Computed values

hybrid DFT (HSE06) run on Li2MgBr4 in Cmmm (remark: without LO-TO splitting) finished: maximum zone-center phonon frequency (no LO-TO splitting) = 334 cm^-1
DFT (PBEsol) run on rhombohedral aluminum monoxycarbide in R-3m finished: E_form = -1.3 eV per atom